Simulation summary

formula  symmetry  functional  remark  net magnetic moment μ [μ_B/atom]
LiLa3Mg2Ag3As6  P1  r²SCAN  -  0.0
orthorhombic LiHoGe2Te4  Cmmm, No. 65  r²SCAN+rVV10  4f moments left out  0.0
tetragonal Sr2Ru3O12  I41/a, No. 88  r²SCAN  the magnetic order is undecided  0.2
orthorhombic ordered In0.5Al0.5P  Pmn21, No. 31  r²SCAN  -  0.0
Ni3Ti5GeO15  P21  r²SCAN+U  -  0.0
Ba3Ni6V2O8(AsO4)4  P1  r²SCAN+U  -  0.0
hexagonal Ho7Pt3  P63mc, No. 186  r²SCAN  4f moments left out  0.2
orthorhombic ZrAs (zirconium monoarsenide)  Cmcm, No. 63  r²SCAN  the magnetic order is undecided  0.1
monoclinic La3Nb8O24  C2/m, No. 12  r²SCAN  -  0.0
rhombohedral NiMnGe2O6  R-3, No. 148  r²SCAN+U  -  0.0
LiSn4Se4S4  F-43m  r²SCAN  -  0.0
triclinic NaCa3CeV3O13  P-1, No. 2  r²SCAN+U  -  0.0
tetragonal MgCdSn2As4  I-4, No. 82  r²SCAN+rVV10  -  0.0
tetragonal Rb2TeO2F4  I4/mmm, No. 139  r²SCAN+rVV10  -  0.0
Ta3AsO10  P1  r²SCAN  -  0.0
rhombohedral Al3Si2C2N3  R3m, No. 160  HSEsol  -  0.0
IrTaO4  I41md  r²SCAN  -  0.0
cubic RuPtGa2  Fm-3m, No. 225  r²SCAN  -  0.0
rhombohedral Zr3C2Cl2  R-3m, No. 166  r²SCAN  -  0.0
rhombohedral Ag8BeAl7O16  R-3m, No. 166  r²SCAN  the magnetic order is undecided  0.0
monoclinic Hf3SiO8  C2, No. 5  r²SCAN  -  0.0
monoclinic Fe2Au3B  P21/m, No. 11  r²SCAN  the magnetic order is undecided  0.9
orthorhombic Sc2Pt  Pnma, No. 62  r²SCAN  -  0.0
tetragonal Ca4ZnO5  I4/m, No. 87  r²SCAN  -  0.0